Calculations on monoclinic Sr$_{2}$AgAuO$_{4}$ (space group C2/m) with r²SCAN yield a highest lattice vibrational frequency of 618 cm⁻¹, a highest LO phonon frequency at Γ of 618 cm⁻¹, an average phonon frequency of 255 cm⁻¹, a Debye temperature from the first moment of the phonon density of states of 489 K, a largest phonon DOS gap of 18 cm⁻¹ and a ZPE of 47.4 meV per atom.
With r²SCAN+rVV10, we obtain for K3AuO (space group Pm-3m) a highest lattice vibrational frequency of 325 cm⁻¹, a highest LO phonon frequency at Γ of 317 cm⁻¹, an average phonon frequency of 123 cm⁻¹, a Debye temperature from the first moment of the phonon density of states of 235 K, a largest phonon DOS gap of 41 cm⁻¹ and a ZPE of 22.8 meV per atom.
Calculations on monoclinic BiS$_{2}$ (space group C2/m) with r²SCAN+rVV10 yield a highest lattice vibrational frequency of 466 cm⁻¹, an average phonon frequency of 168 cm⁻¹, a Debye temperature from the first moment of the phonon density of states of 322 K, a largest phonon DOS gap of 150 cm⁻¹, a ZPE of 31.2 meV per atom and a specific heat c$_{v}$ at 298 K of 0.255 J g⁻¹ K⁻¹.
With r²SCAN, we obtain for Mg5CdS6 (space group C2/m) a highest lattice vibrational frequency of 391 cm⁻¹, a highest LO phonon frequency at Γ of 391 cm⁻¹, an average phonon frequency of 211 cm⁻¹, a Debye temperature from the first moment of the phonon density of states of 404 K, a largest phonon DOS gap of 0 cm⁻¹ and a ZPE of 39.2 meV per atom.
Calculations on rhombohedral In$_{6}$ReO$_{12}$ (space group R-3) with r²SCAN yield a highest lattice vibrational frequency of 782 cm⁻¹, an average phonon frequency of 328 cm⁻¹, a Debye temperature from the first moment of the phonon density of states of 630 K, a largest phonon DOS gap of 72 cm⁻¹, a ZPE of 61.1 meV per atom and a specific heat c$_{v}$ at 298 K of 0.351 J g⁻¹ K⁻¹.
Calculations on orthorhombic Na$_{2}$PdS$_{2}$ (space group Cmc2$_{1}$) with r²SCAN yield a highest lattice vibrational frequency of 348 cm⁻¹, a highest LO phonon frequency at Γ of 348 cm⁻¹, an average phonon frequency of 184 cm⁻¹, a Debye temperature from the first moment of the phonon density of states of 353 K, a largest phonon DOS gap of 0 cm⁻¹ and a ZPE of 34.2 meV per atom.
With r²SCAN+U, we obtain for KV(HPO3)2 (space group Cmc21) a highest lattice vibrational frequency of 2557 cm⁻¹, an average phonon frequency of 618 cm⁻¹, a Debye temperature from the first moment of the phonon density of states of 1186 K, a largest phonon DOS gap of 1339 cm⁻¹, a ZPE of 115.0 meV per atom and a specific heat c$_{v}$ at 298 K of 0.725 J g⁻¹ K⁻¹.
With r²SCAN+U, we obtain for langasite-type Sr$_{3}$Fe$_{3}$NbSi$_{2}$O$_{14}$ a highest lattice vibrational frequency of 1017 cm⁻¹, a highest LO phonon frequency at Γ of 1007 cm⁻¹, an average phonon frequency of 384 cm⁻¹, a Debye temperature from the first moment of the phonon density of states of 737 K, a largest phonon DOS gap of 82 cm⁻¹ and a ZPE of 71.4 meV per atom.
Calculations on Ag2O3 (space group Fdd2) with r²SCAN yield a highest lattice vibrational frequency of 614 cm⁻¹, a highest LO phonon frequency at Γ of 614 cm⁻¹, an average phonon frequency of 339 cm⁻¹, a Debye temperature from the first moment of the phonon density of states of 650 K, a largest phonon DOS gap of 96 cm⁻¹ and a ZPE of 63.0 meV per atom.
With r²SCAN, we obtain for rhombohedral Cu$_{3}$PtO$_{6}$ (space group R3) (remark: may be too low, without LO-TO splitting) a highest lattice vibrational frequency of 622 cm⁻¹.
With r²SCAN+U, we obtain for trirutile Ta$_{2}$VO$_{6}$ a highest lattice vibrational frequency of 850 cm⁻¹, an average phonon frequency of 368 cm⁻¹, a Debye temperature from the first moment of the phonon density of states of 705 K, a largest phonon DOS gap of 0 cm⁻¹, a ZPE of 68.4 meV per atom and a specific heat c$_{v}$ at 298 K of 0.333 J g⁻¹ K⁻¹.
With r²SCAN, we obtain for monoclinic Ba$_{2}$Hf$_{3}$O$_{8}$ (space group C2/m) a highest lattice vibrational frequency of 670 cm⁻¹, an average phonon frequency of 311 cm⁻¹, a Debye temperature from the first moment of the phonon density of states of 596 K, a largest phonon DOS gap of 10 cm⁻¹, a ZPE of 57.8 meV per atom and a specific heat c$_{v}$ at 298 K of 0.278 J g⁻¹ K⁻¹.
With r²SCAN, we obtain for tetragonal BeCdSi$_{2}$P$_{4}$ (space group I-4) a highest lattice vibrational frequency of 544 cm⁻¹, a highest LO phonon frequency at Γ of 544 cm⁻¹, an average phonon frequency of 314 cm⁻¹, a Debye temperature from the first moment of the phonon density of states of 603 K, a largest phonon DOS gap of 29 cm⁻¹ and a ZPE of 58.5 meV per atom.
Calculations on monoclinic Cd$_{2}$Sn$_{2}$SbP$_{3}$ (space group C2) with r²SCAN+rVV10 yield a highest lattice vibrational frequency of 344 cm⁻¹, a highest LO phonon frequency at Γ of 344 cm⁻¹, an average phonon frequency of 177 cm⁻¹, a Debye temperature from the first moment of the phonon density of states of 339 K, a largest phonon DOS gap of 57 cm⁻¹ and a ZPE of 32.9 meV per atom.
Calculations on Mn2Ge (space group P63/mmc) with r²SCAN yield a highest lattice vibrational frequency of 282 cm⁻¹, an average phonon frequency of 166 cm⁻¹, a Debye temperature from the first moment of the phonon density of states of 318 K, a largest phonon DOS gap of 0 cm⁻¹, a ZPE of 30.8 meV per atom and a specific heat c$_{v}$ at 298 K of 0.386 J g⁻¹ K⁻¹.
With r²SCAN, we obtain for rhombohedral GaAlF$_{6}$ (space group R-3) a highest lattice vibrational frequency of 750 cm⁻¹, a highest LO phonon frequency at Γ of 750 cm⁻¹, an average phonon frequency of 352 cm⁻¹, a Debye temperature from the first moment of the phonon density of states of 675 K, a largest phonon DOS gap of 25 cm⁻¹ and a ZPE of 65.4 meV per atom.
With r²SCAN, we obtain for hexagonal Mn$_{3}$Ni (space group P6$_{3}$/mmc) a highest lattice vibrational frequency of 302 cm⁻¹, an average phonon frequency of 186 cm⁻¹, a Debye temperature from the first moment of the phonon density of states of 356 K, a largest phonon DOS gap of 0 cm⁻¹, a ZPE of 34.5 meV per atom and a specific heat c$_{v}$ at 298 K of 0.416 J g⁻¹ K⁻¹.
With r²SCAN+U, we obtain for rhombohedral MnFeTi(PO$_{4}$)$_{3}$ (space group R3c) a highest lattice vibrational frequency of 1254 cm⁻¹, a highest LO phonon frequency at Γ of 1254 cm⁻¹, an average phonon frequency of 487 cm⁻¹, a Debye temperature from the first moment of the phonon density of states of 933 K, a largest phonon DOS gap of 235 cm⁻¹ and a ZPE of 90.5 meV per atom.
With r²SCAN+rVV10, we obtain for hexagonal LaI (space group P6$_{3}$/mmc) (remark: may be too low, without LO-TO splitting) a highest lattice vibrational frequency of 139 cm⁻¹.
With r²SCAN, we obtain for monoclinic Li$_{4}$SeO$_{5}$ (space group C2/c) a highest lattice vibrational frequency of 830 cm⁻¹, a highest LO phonon frequency at Γ of 830 cm⁻¹, an average phonon frequency of 429 cm⁻¹, a Debye temperature from the first moment of the phonon density of states of 823 K, a largest phonon DOS gap of 15 cm⁻¹ and a ZPE of 79.8 meV per atom.
Calculations on FeAsP (space group P21/c) with r²SCAN yield a highest lattice vibrational frequency of 455 cm⁻¹, a highest LO phonon frequency at Γ of 455 cm⁻¹, an average phonon frequency of 281 cm⁻¹, a Debye temperature from the first moment of the phonon density of states of 539 K, a largest phonon DOS gap of 0 cm⁻¹ and a ZPE of 52.3 meV per atom.
With r²SCAN+rVV10, we obtain for orthorhombic RbErZnTe$_{3}$ (space group Cmcm) a highest lattice vibrational frequency of 198 cm⁻¹, a highest LO phonon frequency at Γ of 198 cm⁻¹, an average phonon frequency of 99 cm⁻¹, a Debye temperature from the first moment of the phonon density of states of 189 K, a largest phonon DOS gap of 0 cm⁻¹ and a ZPE of 18.3 meV per atom.
Calculations on Dy3CuSiS7 (space group P63) with r²SCAN yield a highest lattice vibrational frequency of 574 cm⁻¹, a highest LO phonon frequency at Γ of 574 cm⁻¹, an average phonon frequency of 221 cm⁻¹, a Debye temperature from the first moment of the phonon density of states of 425 K, a largest phonon DOS gap of 95 cm⁻¹ and a ZPE of 41.2 meV per atom.
Calculations on Sr5Bi3F (space group I4/mcm) with r²SCAN+rVV10 yield a highest lattice vibrational frequency of 283 cm⁻¹, a highest LO phonon frequency at Γ of 281 cm⁻¹, an average phonon frequency of 105 cm⁻¹, a Debye temperature from the first moment of the phonon density of states of 201 K, a largest phonon DOS gap of 49 cm⁻¹ and a ZPE of 19.5 meV per atom.
Calculations on orthorhombic NaBNH$_{5}$ (space group Pbca) with r²SCAN+rVV10 yield a highest lattice vibrational frequency of 3542 cm⁻¹, an average phonon frequency of 1090 cm⁻¹, a Debye temperature from the first moment of the phonon density of states of 2091 K, a largest phonon DOS gap of 1148 cm⁻¹, a ZPE of 202.7 meV per atom and a specific heat c$_{v}$ at 298 K of 1.62 J g⁻¹ K⁻¹.
With r²SCAN, we obtain for orthorhombic AgBF$_{4}$ (space group Pnma) a highest lattice vibrational frequency of 1174 cm⁻¹, a highest LO phonon frequency at Γ of 1174 cm⁻¹, an average phonon frequency of 391 cm⁻¹, a Debye temperature from the first moment of the phonon density of states of 749 K, a largest phonon DOS gap of 231 cm⁻¹ and a ZPE of 72.6 meV per atom.
With r²SCAN, we obtain for monoclinic RbCdPO$_{4}$ (space group P2$_{1}$/m) a highest lattice vibrational frequency of 1095 cm⁻¹, a highest LO phonon frequency at Γ of 1095 cm⁻¹, an average phonon frequency of 386 cm⁻¹, a Debye temperature from the first moment of the phonon density of states of 741 K, a largest phonon DOS gap of 290 cm⁻¹ and a ZPE of 71.9 meV per atom.
With r²SCAN, we obtain for delta-Pd2Al3 (space group P-3m1) a highest lattice vibrational frequency of 371 cm⁻¹, an average phonon frequency of 212 cm⁻¹, a Debye temperature from the first moment of the phonon density of states of 407 K, a largest phonon DOS gap of 25 cm⁻¹, a ZPE of 39.5 meV per atom and a specific heat c$_{v}$ at 298 K of 0.385 J g⁻¹ K⁻¹.
Calculations on rhombohedral HgInAsSe (space group R3m) with r²SCAN+rVV10 (remark: may be too low, without LO-TO splitting) yield a highest lattice vibrational frequency of 235 cm⁻¹.
With r²SCAN, we obtain for trigonal Cu$_{2}$InGaO$_{4}$ (space group P-3m1) a highest lattice vibrational frequency of 742 cm⁻¹, an average phonon frequency of 323 cm⁻¹, a Debye temperature from the first moment of the phonon density of states of 620 K, a largest phonon DOS gap of 83 cm⁻¹, a ZPE of 60.2 meV per atom and a specific heat c$_{v}$ at 298 K of 0.420 J g⁻¹ K⁻¹.
With r²SCAN+rVV10, we obtain for 1T-HfTe$_{2}$ (space group P-3m1) (remark: may be too low, without LO-TO splitting) a highest lattice vibrational frequency of 189 cm⁻¹.
With r²SCAN+rVV10, we obtain for monoclinic SnSbSe$_{3}$ (space group P2$_{1}$/m) a highest lattice vibrational frequency of 210 cm⁻¹, an average phonon frequency of 106 cm⁻¹, a Debye temperature from the first moment of the phonon density of states of 204 K, a largest phonon DOS gap of 0 cm⁻¹, a ZPE of 19.8 meV per atom and a specific heat c$_{v}$ at 298 K of 0.255 J g⁻¹ K⁻¹.